Within DFT-r2SCAN, YNi$_{2}$Al [Pmma] is found to have a (ρλ)_max (worst transport axis) of 18.4 ×10⁻¹⁶ Ω m².
Within DFT-r2SCAN, Cs$_{2}$AgAu [Amm2] is found to have a (ρλ)_max (worst transport axis) of 776 ×10⁻¹⁶ Ω m².
Within DFT-r2SCAN, Hf$_{3}$NbC$_{2}$As$_{2}$ [P3m1] is found to have a (ρλ)_max (worst transport axis) of 26.2 ×10⁻¹⁶ Ω m².
Within DFT-r2SCAN, FeIr$_{5}$In$_{4}$ [P4/mmm] is found to have a (ρλ)_max (worst transport axis) of 37.7 ×10⁻¹⁶ Ω m².
Within r2SCAN+rVV10, La$_{3}$GeTe$_{2}$ [C2/c] is found to have a (ρλ)_max (worst transport axis) of 31.8 ×10⁻¹⁶ Ω m².
Within DFT-r2SCAN, Ba$_{3}$Pd$_{3}$Ga$_{8}$ [Immm] is found to have a (ρλ)_max (worst transport axis) of 46.3 ×10⁻¹⁶ Ω m².
La$_{3}$Pd$_{2}$Sn$_{4}$ [C2/m] was studied in DFT-r2SCAN, where its (ρλ)_max (worst transport axis) equals 40.0 ×10⁻¹⁶ Ω m².
Rh$_{4}$GaSb [Cmcm] was studied in DFT-r2SCAN, where its (ρλ)_max (worst transport axis) equals 28.8 ×10⁻¹⁶ Ω m².
Within DFT-r2SCAN, Au1 N1 Ti2 Zr1 [P4/mmm] is found to have a (ρλ)_max (worst transport axis) of 34.5 ×10⁻¹⁶ Ω m².
La$_{4}$SbTe$_{2}$S [P2/m] was studied in r2SCAN+rVV10, where its (ρλ)_max (worst transport axis) equals 38.7 ×10⁻¹⁶ Ω m².
Within DFT-r2SCAN, TiPt$_{5}$As [P4/mmm] is found to have a (ρλ)_max (worst transport axis) of 29.5 ×10⁻¹⁶ Ω m².
MgTaN2 [P4/mmm] was studied in DFT-r2SCAN, where its (ρλ)_max (worst transport axis) equals 11.6 ×10⁻¹⁶ Ω m².
Within DFT-r2SCAN, Ca$_{2}$Rh$_{5}$GaSi$_{2}$ [P4/mbm] is found to have a (ρλ)_max (worst transport axis) of 42.4 ×10⁻¹⁶ Ω m².
Within DFT-r2SCAN, IrCu2Ga8 [C2/m] is found to have a (ρλ)_max (worst transport axis) of 27.7 ×10⁻¹⁶ Ω m².
CrRhPt2 [I4/mmm] was studied in DFT-r2SCAN, where its (ρλ)_max (worst transport axis) equals 10.3 ×10⁻¹⁶ Ω m².
Ac2MgIrO6 [P21/c] was studied in DFT-r2SCAN, where its (ρλ)_max (worst transport axis) equals 310 ×10⁻¹⁶ Ω m² and its transport spin polarization P$_{t}$ equals -100 %.